Simulation summary

formula; system; functional; remark; result
thermal ALD of Ru on the Ru(10-11) surface from bis(ethylcyclopentadienyl)ruthenium(II) and N2H4; doses: 10 Pa for 2 s then 100 Pa for 10 s, with 5 s purges; a mean-field microkinetic model on optB88-vdW//rev-vdW-DF2 (worse than guessing on published processes); "this model missed its lab check; the model has no sink for the precursor's carbon, so any that stays limits growth"; T_min of the ALD window (scan range 50–400 °C) 400 °C
thermal ALD of MoSi2 on Mo/Si-terminated tetragonal MoSi2(110) from MoF6, then Si2H6; doses: 10 Pa for 2 s then 100 Pa for 10 s, with 5 s purges; a mean-field microkinetic model on r2SCAN+rVV10//rev-vdW-DF2 (worse than guessing on published processes); "this model missed its lab check; some by-products' volatility is assumed; saturation is unsure, as dense layers rebuild the surface; a dose's limit may be the assumed depth at some temperatures"; "T_min of the ALD window (scan range 50–400 °C) 250 °C; ALD process window, max. temperature (50–400 °C scanned) 400 °C"